DFT results

Task: estimate the r²SCAN result for AlGa$_3$Se$_6$ (P1).
Answer: softest optical mode frequency at q = 0 (negative if unstable) 53.79 cm-1

Task: estimate the r²SCAN result for PbTiO$_3$ (P2$_1$/m).
Answer: softest optical mode frequency at q = 0 (negative if unstable) 44.91 cm-1, average electronic part of the relative permittivity 5.016 and mean long-wavelength refractive index 2.240
In experiments on PbTiO3 (P4mm), the electronic permittivity is 7 (300 K) and the refractive index is 2.668 (ceramic, at 633 nm).

Q: What does GGA-PBEsol give for IrSb$_2$ (Fm$\bar{3}$m)?
A: The softest optical mode frequency at q = 0 (negative if unstable) is 143.6 cm-1, the electron-phonon coupling strength λ is 0.440 and the mean free path l$_e$ of conduction electrons at 300 K is 9.902 nm.

Task: estimate the GGA-PBEsol result for CsRbK$_2$Au$_2$Sb$_2$ (Pm) (biaxial ε$_∥$ = -0.5%, (001) plane).
Answer: softest optical mode frequency at q = 0 (negative if unstable) 27.79 cm-1

Q: What does HSE give for LiAgAl$_2$Se$_4$ (I$\bar{4}$)?
A: The softest optical mode frequency at q = 0 (negative if unstable) is 50.74 cm-1.

Task: estimate the GGA-PBEsol result for InScO$_3$ (R3c).
Answer: softest optical mode frequency at q = 0 (negative if unstable) 140.8 cm-1, average electronic part of the relative permittivity 4.800, directionally averaged linear coefficient of thermal expansion (CTE) at 300 K 6.294 ppm/°C, α$_{⊥c}$(300 K) 6.011 ppm/°C, CTE ∥ c at 300 K 6.859 ppm/°C and Grüneisen constant γ at 300 K 1.211

Task: estimate the r²SCAN result for B19 VPt (Pmma) (+1.5% strain applied along the [001] axis).
Answer: softest optical mode frequency at q = 0 (negative if unstable) 84.37 cm-1

Q: What does r²SCAN give for ScZrTaO$_6$ (P4$_2$nm) (biaxial ε$_∥$ = -2.4%, (001) plane)?
A: The softest optical mode frequency at q = 0 (negative if unstable) is 60.85 cm-1.

Task: estimate the MACE-MPA-0 (machine-learned potential) result for LaZr$_3$ (Cmmm).
Answer: softest optical mode frequency at q = 0 (negative if unstable) 22.03 cm-1

Q: What does r²SCAN+D3(BJ) give for MgAl$_2$Se$_4$ (P$\bar{4}$2m)?
A: The softest optical mode frequency at q = 0 (negative if unstable) is 93.73 cm-1, the direction-averaged lattice contribution to the thermal conductivity at 300 K is 12.13 W/(m·K), the in-plane (⊥ c) lattice thermal conductivity at 300 K is 14.46 W/(m·K), the c-axis lattice thermal conductivity at 300 K is 7.464 W/(m·K) and the mean κ$_{lat}$ of the monoisotopic crystal at T = 300 K is 12.77 W/(m·K).

Q: What does GGA-PBEsol give for V$_2$W$_2$CN$_3$ (Pmm2)?
A: The softest optical mode frequency at q = 0 (negative if unstable) is 123.0 cm-1, the electron-phonon coupling strength λ is 0.423 and the mean free path l$_e$ of conduction electrons at 300 K is 7.507 nm.

Q: What does r²SCAN give for VCo3S4 (P-43m)?
A: The softest optical mode frequency at q = 0 (negative if unstable) is 118.3 cm-1.